Compound	System	Functional	Remark	Net spin on the atom (in its Voronoi cell) [electrons]
diamond cubic elemental silicon	substitutional Re impurity, charge 0, spin 1/2, about D2d symmetry, nucleus: Si with 4 Si at 2.35 to 2.36 Å, 4.51 Å from the atom with the most spin, mean of 8 alike	PBEsol on HSE06 geometries	another electronic state than HSE06's; not a gapped ground state in this method	0.004